| compound | symmetry | case | functional | electron affinity χ [eV] |
|---|---|---|---|---|
| RbCON₄H (010) surface | P1̄, triclinic | terminated by Rb over O, from the bulk band edges | HSE06 hybrid DFT | -0.23 |